Calculated properties

- InGaZnO4 (indium gallium zinc oxide) [P2/m], substitutional Tc on the Ga site, Ga and Zn ordered in rows, charge +3, spin 1/2, about Cs symmetry, nucleus: O with 1 Tc at 1.76 Å, 1 Ga at 2.09 Å and 1 Zn at 2.23 Å, 1.76 Å from the atom with the most spin, mean of 2 alike: PBEsol on HSE06 geometries ¹⁷O isotropic hyperfine coupling constant -1.29 MHz, oxygen-17 anisotropic hyperfine constant b, defined by A∥ = a + 2b -6.09 MHz, ¹⁷O quadrupole coupling constant -2.75 MHz, spin density integrated over the atom's Voronoi cell 0.029 electrons
- hexagonal lanthanum oxide, V_{La}, charge 0, spin 1/2, about C1 symmetry, nucleus: O with 1 O at 1.33 Å and 2 La at 2.63 to 2.84 Å, part of the defect and with the most spin: r2SCAN on HSE06 geometries (remark: a lower, rearranged state exists; the state is in doubt; in a test radical the isotropic part was over 25% off the all-electron value) ¹⁷O isotropic hyperfine coupling constant -68.6 MHz, oxygen-17 anisotropic hyperfine constant b, defined by A∥ = a + 2b -92.1 MHz
- rutile TiO2 [P42/mnm], vacancy of O next to a vacancy of Ti, charge -1, spin 1/2, about C1 symmetry, nucleus: O with 2 Ti at 1.75 to 1.86 Å, 2.77 Å from the atom with the most spin: DD-PBE0 on HSE06 geometries (remark: this charge is never the stable one) ¹⁷O isotropic hyperfine coupling constant -4.34 MHz, oxygen-17 anisotropic hyperfine constant b, defined by A∥ = a + 2b -4.32 MHz, ¹⁷O quadrupole coupling constant -0.86 MHz, spin density integrated over the atom's Voronoi cell 0.027 electrons
- m-hafnium oxide, Ni_{i}, charge +3, spin 1/2, about C1 symmetry, nucleus: O with 1 Ni at 1.83 Å and 3 Hf at 2.18 to 2.22 Å, 1.83 Å from the atom with the most spin, the higher in isotropic coupling's size of 2 such: r2SCAN on HSE06 geometries (remark: in a test radical the isotropic part was over 25% off the all-electron value) ¹⁷O isotropic hyperfine coupling constant -3.43 MHz, oxygen-17 anisotropic hyperfine constant b, defined by A∥ = a + 2b 2.72 MHz
- bixbyite indium oxide, (V_{In} + H_{i}) complex, charge -1, spin 1/2, on the In site with 6 O at a mean 2.19 Å, about C1 symmetry, nucleus: O with 3 In at 2.18 to 2.29 Å, with the most spin: HSE06 (remark: this charge is never the stable one) ¹⁷O isotropic hyperfine coupling constant -50.9 MHz, oxygen-17 anisotropic hyperfine constant b, defined by A∥ = a + 2b -131 MHz, ¹⁷O quadrupole coupling constant -13.5 MHz, asymmetry parameter η 0.07, spin density integrated over the atom's Voronoi cell 0.901 electrons, l = 0 projected spin population in the atom's PAW sphere 0.013 electrons
- wurtzite zinc oxide [#186], (N_{O} + N_{O}) complex, charge -1, spin 1/2, about Cs symmetry, nucleus: O with 4 Zn at 1.97 to 2.00 Å, 3.25 Å from the atom with the most spin, mean of 2 alike: PBEsol on HSE06 geometries ¹⁷O isotropic hyperfine coupling constant -2.97 MHz, oxygen-17 anisotropic hyperfine constant b, defined by A∥ = a + 2b -3.19 MHz, ¹⁷O quadrupole coupling constant 0.20 MHz, spin density integrated over the atom's Voronoi cell 0.019 electrons
- α-alumina [#167], Mg_{Al}, charge +1, spin 1, about C1 symmetry, nucleus: O with 3 Al at 1.86 to 2.04 Å, 6.18 Å from the atom with the most spin: r2SCAN on HSE06 geometries (remark: in a test radical the isotropic part was over 25% off the all-electron value) ¹⁷O isotropic hyperfine coupling constant -36.0 MHz, oxygen-17 anisotropic hyperfine constant b, defined by A∥ = a + 2b -44.0 MHz
- Si2N2O [Cmc21], Zn on Si's site, charge +1, spin 3/2, about C1 symmetry, nucleus: O with 2 Si at 1.61 to 1.64 Å, 3.57 Å from the atom with the most spin: HSE06 (remark: not fully relaxed) ¹⁷O isotropic hyperfine coupling constant -4.85 MHz, oxygen-17 anisotropic hyperfine constant b, defined by A∥ = a + 2b -1.53 MHz, ¹⁷O quadrupole coupling constant -5.08 MHz, asymmetry parameter η 0.27, spin density integrated over the atom's Voronoi cell 0.026 electrons, l = 0 projected spin population in the atom's PAW sphere 0.002 electrons